DFT results

1. Ge3Se4 (R-3m, #166): DFT (r2SCAN) root-mean-square Fermi velocity 5.26 10⁵ m/s, plasma frequency along a 3.67 eV, plasma frequency along b 3.67 eV, plasma frequency along c 2.85 eV